Calculated properties

compound  symmetry  system  theory  near-Fermi-level density of states (DOS, window half-width ≈ 0.4 eV) [states/eV per atom]
CaPtAuAl2  P4/nmm  neutral Au-on-Ca antisite, 30-atom cell  r²SCAN  0.438